FeB4/β-Ga2O3 (001); r²SCAN; interfacial energy: 2.01 J m⁻²
junction between LaScO3 and BaSnO3 on LaScO3(001); a dielectric-dependent hybrid + spin-orbit coupling; valence-band offset (LaScO3 minus BaSnO3): 0.527 eV; calculated band gap Eg of LaScO3: 6.168 eV; calculated band gap Eg of BaSnO3: 3.431 eV
Cmcm YGe (010) on P41212 SiO2 (100); r²SCAN+rVV10; shortest film–substrate distance: 2.09 Å
Fd-3m ZrMo2 (110)/C2/m Al2O3 (100); r²SCAN+rVV10 with HSE06 band edges (remark: this method failed a lab check: a barrier's change between two metals on one substrate); φBn: 1.41 eV; φBp: 5.23 eV
I-42d CdSnAs2 (110)/I-42d CdSnP2 (110) heterojunction; r²SCAN+rVV10 with HSE06 band edges (remark: not checked against measurements); valence-band offset (CdSnAs2 minus CdSnP2): 0.45 eV; conduction-band offset (CdSnAs2 minus CdSnP2): -0.56 eV
Pnma Mg2SiO4 (101)/P63/mmc YCuO2 (11-20) heterojunction; r²SCAN+rVV10 with HSE06 band edges; valence-band offset (Mg2SiO4 minus YCuO2): -1.95 eV; conduction-band offset (Mg2SiO4 minus YCuO2): 0.90 eV
Ni2Si/Si (100), with Te segregated at the interface; r²SCAN with HSE06 band edges (remark: this method failed its lab check); φBn: 0.35 eV; φBp: 0.76 eV
junction between AlGaAs (Al fraction 0.4375) and Ge on GaAs(110); HSE06 + spin-orbit coupling (remark: this method failed a lab check: barrier for electrons); conduction-band offset (Ge minus Al0.4375Ga0.5625As): -0.335 eV
HfO2 deposited on InGaSb2; r²SCAN (remark: a learned potential made the glass; this method failed its lab check); mass density of the insulator: 8.912 g/cc; optical dielectric constant of the insulator: 4.128
Pnma LaScO3 (001) on Fm-3m Ni (110); r²SCAN+rVV10 (remark: an idealized interface; this method failed its lab check); static (relaxed-ion) inverse interfacial capacitance: -0.1 m²/F; static EOT adder with relaxed ions: 0.0 Å
crystalline Zr3VN4 on amorphous ZrO2 with 7 O/nm² between them; r²SCAN with HSE06 band edges (remark: a learned potential made the glass; doubtful); φBp: 3.652 eV
Cmmm Nb5B6 (010) on Pa-3 MgTe2 (100); r²SCAN+rVV10 (remark: this method failed a lab check: work of separation); work of separation W_sep: 2.54 J m⁻²
Cmcm ZrGe2 (010) on P4/nmm BiOBr (001); r²SCAN+rVV10 (remark: this method failed a lab check: work of separation); work of separation W_sep: 0.97 J m⁻²
Hf2Si/Si (110), with Sb segregated at the interface; r²SCAN; interfacial energy: 1.10 J m⁻²
F-43m AlP (110)/Fd-3m Ge (110) heterojunction, lattice match 3; r²SCAN+rVV10 with HSE06 band edges (remark: this method missed its lab check); valence-band offset (AlP minus Ge): -1.88 eV; conduction-band offset (AlP minus Ge): -0.28 eV
SrSi/ZnO (000-1); r²SCAN with HSE06 band edges (remark: this method failed its lab check); φBn: -0.38 eV; φBp: 2.88 eV
P63/mmc Zr (0001) on R-3m Sr3V2O8 (0001); r²SCAN+rVV10; shortest film–substrate distance: 2.15 Å; interface dipole potential: 3.60 eV
P213 RuGe(110) on F-43m AlAs(110); r²SCAN+rVV10; work of separation W_sep: 1.68 J m⁻²; shortest film–substrate distance: 2.32 Å; interface dipole potential: 0.48 eV
Cmce LaOS (201)/Fm-3m CaF2 (110) heterojunction; r²SCAN+rVV10 with HSE06 band edges; valence-band offset (LaOS minus CaF2): 4.98 eV; conduction-band offset (LaOS minus CaF2): -2.00 eV
film of largely disordered PdZr on ZrO2, interfacial oxygen 2 nm⁻²; r²SCAN with HSE06 band edges (remark: a learned potential made the glass; doubtful); φBp: 4.155 eV
P63mc ZnO(11-20) on P4/nmm SnO(001); r²SCAN+rVV10 with HSE06 band edges; valence-band offset (ZnO minus SnO): -1.64 eV; conduction-band offset (ZnO minus SnO): 0.64 eV
film of crystalline MoTiN2 on HfO2, interfacial oxygen 7 nm⁻²; r²SCAN (remark: a learned potential made the glass); work function Φ of the detached electrode: 6.336 eV
TiN (001) on a tetragonal zirconia-type HfO2 (001) substrate; r²SCAN+rVV10 (remark: this method failed a lab check: a work of adhesion's change between two substrates); work of separation W_sep: 0.88 J m⁻²; Wad (capped at 2γ_metal): 0.88 J m⁻²; contact angle: 120 deg
PtAl2 on CdSe(0001); r²SCAN; interfacial energy: 0.26 J m⁻²